[DFT (LDA)] HfSeTe (space group P3m1) (remark: doubtful: it includes the strain energy of another functional's geometry): ΔHf = -1.1 eV atom⁻¹
[optB88-vdW] Bi3SbS2Te4 (space group Cm) (remark: doubtful: it includes the strain energy of another functional's geometry): ΔHf = -0.3 eV atom⁻¹
[MACE-MPA-0 (machine-learned potential)] K4ZnAs2 (space group R-3m): ΔHf = -0.4 eV atom⁻¹
[BLYP] chalcopyrite ZnGeP₂ (space group #122): ΔHf = -0.2 eV atom⁻¹ [experiment: formation enthalpy = -96.7 kJ/mol]
[DFT (PBE)] monoclinic niobium tungsten selenide NbWSe₄ (space group #8) (remark: doubtful: it includes the strain energy of another functional's geometry): ΔHf = -0.7 eV atom⁻¹
[DFT (PBEsol)] trigonal indium aluminum nitride InAl₃N₄ (space group #156): ΔHf = -1.1 eV atom⁻¹
[optB88-vdW] monoclinic palladium titanium molybdenum sulfide PdTiMoS₆ (space group #8), atomically thin sheet, number of layers: 1 (remark: doubtful: it includes the strain energy of another functional's geometry): ΔHf = -0.8 eV atom⁻¹
[DFT (PBEsol)] trigonal SiSe₂ (space group #152): ΔHf = -0.3 eV atom⁻¹ [experiment: SiSe2 (phase not stated): formation enthalpy = -177.6 kJ/mol (single crystal, 298.15 K, fluorine combustion calorimetry)]
[MACE-MPA-0 (machine-learned potential)] monoclinic molybdenum tin telluride Mo₃SnTe₈ (space group #6) (remark: doubtful: it includes the strain energy of another functional's geometry): ΔHf = -0.1 eV atom⁻¹
[DFT (LDA)] monoclinic Mo₂ReS₅Se (space group #8), atomically thin sheet, number of layers: 1: ΔHf = -0.8 eV atom⁻¹
[DFT (PBEsol)] monoclinic Al₇BSb₄As₄ (space group #6): ΔHf = -0.1 eV atom⁻¹
[DFT (r2SCAN)] orthorhombic SnGeSeTe (space group #38) (remark: doubtful: it includes the strain energy of another functional's geometry): ΔHf = -0.2 eV atom⁻¹
[PBE+D3(BJ)] WMoSe4 (space group Pmma): ΔHf = -0.6 eV atom⁻¹
[r2SCAN+rVV10] monoclinic Nb₂W₂S₃Se₄Te (space group #8) (remark: doubtful: it includes the strain energy of another functional's geometry): ΔHf = -0.8 eV atom⁻¹
[DFT (PBEsol)] hexagonal intermetallic La₇Sc (space group #187): ΔHf = 0.0 eV atom⁻¹
[DFT (PBEsol)] orthorhombic CsRbPdBrCl₅ (space group #44): ΔHf = -1.3 eV atom⁻¹
[DFT (LDA)] rhombohedral TiZrNTe₂ (space group #160) (remark: doubtful: it includes the strain energy of another functional's geometry): ΔHf = -1.2 eV atom⁻¹
[r2SCAN+rVV10] monoclinic BiSbSeTe₂ (space group #8) (remark: doubtful: it includes the strain energy of another functional's geometry): ΔHf = -0.3 eV atom⁻¹
[rev-vdW-DF2] monoclinic WMoS₂Se₂ (space group #6) (remark: doubtful: it includes the strain energy of another functional's geometry): ΔHf = -0.8 eV atom⁻¹
[DFT (PBEsol)] orthorhombic Ag₅Cl₃IBr (space group #44): ΔHf = -0.4 eV atom⁻¹
[DFT (LDA)] TaAsCl (space group R3m): ΔHf = -0.6 eV atom⁻¹
[DFT (PBEsol)] tetragonal Sr₄AlGaTa₂O₁₂ (space group #83): ΔHf = -3.0 eV atom⁻¹
[PBE+D3] monoclinic GaAlO₃ (space group #12) (remark: doubtful: it includes the strain energy of another functional's geometry): ΔHf = -2.5 eV atom⁻¹
[DFT (PBE)] PdSeS (space group P21/c) (remark: doubtful: it includes the strain energy of another functional's geometry): ΔHf = -0.2 eV atom⁻¹
[PET-MAD-S 1.6 (machine-learned potential)] rhombohedral GeSb₂Se₂Te₂ (space group #160), atomically thin sheet, number of layers: 1 (remark: doubtful: it includes the strain energy of another functional's geometry): ΔHf = -0.1 eV atom⁻¹
[SCAN] HfSnSeS3, sheet (remark: doubtful: it includes the strain energy of another functional's geometry): ΔHf = -1.0 eV atom⁻¹
[PET-OMAD-S (machine-learned potential)] W2TeSSe2 (space group Pm) (remark: doubtful: it includes the strain energy of another functional's geometry): ΔHf = -0.5 eV atom⁻¹
[vdW-DF-cx] hexagonal tantalum niobium nitride TaNbN₂ (space group #187) (remark: doubtful: it includes the strain energy of another functional's geometry): ΔHf = -1.6 eV atom⁻¹
[DFT (PBEsol)] cubic CsPbBr₃: ΔHf = -1.4 eV atom⁻¹
[PET-OMat-S (machine-learned potential)] rhombohedral titanium zirconium sulfide TiZr₃S₈ (space group #166): ΔHf = -1.5 eV atom⁻¹
[DFT (PBE)] rhombohedral yttrium indium aluminum oxide YInAl₂O₆ (space group #155): ΔHf = -2.7 eV atom⁻¹
[DFT (r2SCAN)] Y2ScIn3AlGaN8 (space group Cm) (remark: doubtful: it includes the strain energy of another functional's geometry): ΔHf = -0.8 eV atom⁻¹